First-principles data

Zr62Si26Ti12 metallic glass by r2SCAN (remark: a learned potential made the glass; this method failed its lab check) => total thermal conductivity at 600 K 8.47 W/(m K)
amorphous Ta75N25 by r2SCAN (remark: a learned potential made the glass; some cells are partly ordered; this method failed its lab check) => total thermal conductivity at 100 K 1.63 W/(m K), total thermal conductivity at 150 K 2.29 W/(m K), total thermal conductivity at 200 K 2.92 W/(m K), total thermal conductivity at 250 K 3.55 W/(m K), total thermal conductivity at 400 K 5.42 W/(m K), total thermal conductivity at 500 K 6.68 W/(m K)
amorphous Ni55P23Ta17W5 by r2SCAN (remark: a learned potential made the glass; this method failed its lab check) => total thermal conductivity at 600 K 8.27 W/(m K)
amorphous Ni62Zr25Si13 by r2SCAN (remark: a learned potential made the glass; this method failed its lab check) => total thermal conductivity at 100 K 1.90 W/(m K), total thermal conductivity at 150 K 2.69 W/(m K), total thermal conductivity at 200 K 3.42 W/(m K), total thermal conductivity at 250 K 4.14 W/(m K), total thermal conductivity at 400 K 6.30 W/(m K), total thermal conductivity at 500 K 7.75 W/(m K)
amorphous Ni48Zr27P25 by r2SCAN (remark: a learned potential made the glass; this method failed its lab check) => total thermal conductivity at 600 K 6.87 W/(m K)
a-W70N30 by r2SCAN (remark: a learned potential made the glass; this method failed its lab check) => total thermal conductivity at 100 K 1.66 W/(m K), total thermal conductivity at 150 K 2.33 W/(m K), total thermal conductivity at 200 K 2.97 W/(m K), total thermal conductivity at 250 K 3.61 W/(m K), total thermal conductivity at 400 K 5.56 W/(m K), total thermal conductivity at 500 K 6.88 W/(m K)
amorphous Ca55Mg45 by r2SCAN (remark: a learned potential made the glass; this method failed its lab check) => total thermal conductivity at 600 K 22.5 W/(m K)
W80Si20 metallic glass by r2SCAN (remark: a learned potential made the glass; this method failed its lab check) => total thermal conductivity at 100 K 1.94 W/(m K), total thermal conductivity at 150 K 2.74 W/(m K), total thermal conductivity at 200 K 3.52 W/(m K), total thermal conductivity at 250 K 4.28 W/(m K), total thermal conductivity at 400 K 6.56 W/(m K), total thermal conductivity at 500 K 8.11 W/(m K)